## interstitial H in amorphous In-Ga-Zn-O with an In:Ga:Zn atomic ratio of 4:1:1, 174-atom sample no. 6
DD-PBE0 results
remark: a learned potential made the glass; not checked against measurements
(+1/-1) transition level below the conduction band minimum (most stable site for each charge state, hydride only for charge -1): -1.01 eV
E_CBM − ε(+1/-1), each charge state in its own ground-state site: -0.30 eV

## an O vacancy in amorphous In-Ga-Zn oxide (In:Ga:Zn = 5:1:6), 162-atom sample no. 4
r2SCAN results
remark: a learned potential made the glass; not checked against measurements; the RPA puts such levels lower in energy; corrected for the glass's own relaxation; the neutral vacancy may ionise in a larger cell
E_CBM − ε(+2/0), each charge state in its own ground-state site: -0.52 eV